Al5W2 (100) (space group No. 127), d_slab = 13.7 Å by MS0 (remark: doubtful: it includes the strain energy of another functional's geometry) => E_surf 2.18 J m-2
CuPdAsO (100) (space group No. 129), d_slab = 3.9 Å by MACE-MPA-0 (machine-learned potential) => E_surf 0.45 J m-2
Hf2ZrC2N (space group P-3m1), (10-10) surface, 8.4 Å film by DFT-PBEsol => E_surf 4.07 J m-2
RhZrMg (100) (space group No. 129), d_slab = 9.7 Å by PET-OMAD-S (machine-learned potential) => E_surf 1.76 J m-2
Au2Nb3 (110) (space group No. 139), d_slab = 7.2 Å by DFT (r2SCAN) => E_surf 1.83 J m-2
NbTaCr2C4 (11-20) (space group No. 166), d_slab = 7.7 Å by DFT-PBEsol => E_surf 3.16 J m-2
Bi2AsSe (10-10) (space group No. 166), d_slab = 10.6 Å by DFT (LDA) (remark: doubtful: it includes the strain energy of another functional's geometry) => E_surf 0.43 J m-2
Ni3Sr2 (110) (space group No. 64), d_slab = 6.7 Å by mBEEF (remark: doubtful: it includes the strain energy of another functional's geometry) => E_surf 0.85 J m-2
In5P4Sb (space group Imm2), (010) surface, 10.6 Å film by DFT-PBEsol => E_surf 0.64 J m-2
Ir2HfSc2 (11-20) (space group No. 164), d_slab = 4.5 Å by hybrid DFT (HSE06) (remark: doubtful: it includes the strain energy of another functional's geometry) => E_surf 1.71 J m-2
Zr2Mg (10-11) (space group No. 12), d_slab = 8.2 Å by DFT (r2SCAN) => E_surf 1.47 J m-2
Ti6C5 (110) (space group No. 12), d_slab = 4.4 Å by DFT-PBEsol => E_surf 3.11 J m-2
Cd3HgS3Se (space group Cm), (010) surface, 6.3 Å film by HSEsol (remark: doubtful: it includes the strain energy of another functional's geometry) => E_surf 0.37 J m-2
CoCu6 (space group R-3m), (0001) surface, 14.4 Å film by MEAM (force field) => E_surf 1.18 J m-2
InIr2Hf (100) (space group No. 139), d_slab = 4.3 Å by DFT (r2SCAN) => E_surf 2.03 J m-2
NiCoRu2 (11-20) (space group No. 166), d_slab = 5.2 Å by MACE-MPA-0 (machine-learned potential) => E_surf 2.40 J m-2
Nb2CSb (11-20) (space group No. 166), d_slab = 6.5 Å by r2SCAN+SOC (remark: doubtful: it includes the strain energy of another functional's geometry) => E_surf 1.90 J m-2
Bi2PtSe (11-20) (space group No. 166), d_slab = 7.9 Å by HISS (remark: doubtful: it includes the strain energy of another functional's geometry) => E_surf 0.50 J m-2
Zn2Zr3La2 (11-20) (space group No. 160), d_slab = 10.2 Å by r2SCAN+SOC (remark: doubtful: it includes the strain energy of another functional's geometry) => E_surf 1.18 J m-2
Pt4IrSc5 (101) (space group No. 123), d_slab = 12.8 Å by DFT-PBEsol => E_surf 2.02 J m-2
RuY2F2 (101) (space group No. 139), d_slab = 13.5 Å by DFT-PBEsol => E_surf 1.11 J m-2
In3Te (001) (space group No. 62), d_slab = 9.7 Å by PET-OMat-S (machine-learned potential) => E_surf 0.19 J m-2
GaInAu3Sb (001) (space group No. 11), d_slab = 8.1 Å by DFT (LDA) (remark: doubtful: it includes the strain energy of another functional's geometry) => E_surf 0.76 J m-2
Ru2Si (100) (space group No. 12), d_slab = 4.9 Å by DFT-PBEsol => E_surf 3.06 J m-2
NiRb2Cl5 (100) (space group No. 107), d_slab = 17.6 Å by DFT (r2SCAN) => E_surf 0.16 J m-2
AlGa2BAs4 (11-20) (space group No. 160), d_slab = 5.8 Å by hybrid DFT (HSE06) => E_surf 0.59 J m-2
L12 Ir3U (111), d_slab = 11.6 Å by r2SCAN+SOC (remark: doubtful: it includes the strain energy of another functional's geometry) => E_surf 2.22 J m-2
YLa2Mg (110) (space group No. 99), d_slab = 7.8 Å by DFT-PBEsol => E_surf 0.90 J m-2
Bi2Cs3Cl9 (0001) (space group No. 150), d_slab = 9.4 Å by PBEsol+D3 (remark: doubtful: it includes the strain energy of another functional's geometry) => E_surf 0.15 J m-2
Pd2CeSi2 (100) (space group No. 139), d_slab = 6.2 Å by DFT (r2SCAN) (remark: doubtful: it includes the strain energy of another functional's geometry) => E_surf 1.51 J m-2
Ni6Fe (11-20) (space group No. 148), d_slab = 9.8 Å by hybrid DFT (HSE06) (remark: doubtful: it includes the strain energy of another functional's geometry) => E_surf 1.97 J m-2
PtNiZn3 (space group C2/c), (001) surface, 8.6 Å film by MACE-MPA-0 (machine-learned potential) => E_surf 1.02 J m-2